DFT results

When a surface O atom (bonded to H and Si, and to Hf of the adsorbate; donating an H bond to O; 1.2 Å below the adsorbate-free surface's top heavy atom; one of 2 alike) beside intact adsorbed HfBr4 on amorphous SiO2 with 4.1 OH per nm² (coverage 0.69 per nm²) is calculated with PBEsol ΔSCF on r²SCAN+rVV10 geometries (remark: its lab check passed, but had no case like this; one small patch, and a learned potential made the glass; the surface is metastable, as it has a lower form), the oxygen 1s ionisation energy referred to the adsorbate-free surface's vacuum level after calibration against a single measured line is 538.97 eV and the O 1s CLS relative to the substrate component is 0.81 eV.